Calculated properties

We ran LDA on the (010) AgCuAu2Sn2 surface (Cmme) (6.6-Å-thick slab) (remark: doubtful: it includes the strain energy of another functional's geometry) and found that its surface energy is 0.95 J/m².

When the (11-20) LaNiCu2 surface (R3m) (4.1-Å-thick slab) is calculated with vdW-DF3-opt1 (remark: doubtful: it includes the strain energy of another functional's geometry), the surface energy is 1.49 J/m².

When the (0001) hexagonal LaBr3 surface (15.6-Å-thick slab) is calculated with LDA (remark: doubtful: it includes the strain energy of another functional's geometry), the surface energy is 0.46 J/m².

We ran HSE06 on the (100) WRu3 surface (I4/mmm) (9.5-Å-thick slab) (remark: doubtful: it includes the strain energy of another functional's geometry) and found that its surface energy is 3.41 J/m².

When the (010) YO2 surface (C2/m) (3.7-Å-thick slab) is calculated with r²SCAN, the surface energy is 1.34 J/m².

When the (110) surface of Mg2Pd3Zn (P4/mmm) (8.4 Å film) is calculated with PBEsol, the surface energy is 1.39 J/m².

When the (001) TiIrGe surface (Pnma) (7.3-Å-thick slab) is calculated with PBEsol, the surface energy is 2.32 J/m².

When the (11-20) BaSrIrGa surface (R3m) (4.3-Å-thick slab) is calculated with PET-OMAD-S (machine-learned potential), the surface energy is 0.51 J/m².